DFT results

Formula; Case; Theory; Remark; Shortest distance across the site, C-C (charge state +2) [Å]
a regular C-C bond near the interface of SiO2 on the polar faces of 4H-SiC (model 4); 1.1 Å into the 4H-SiC from interface 1, the Si face, (0001), of 4H-SiC against SiO2, at a site bonded to 1 C + 3 Si; hybrid DFT (HSE06); "one site in one model; the defect moves or rebonds away from this site"; 1.53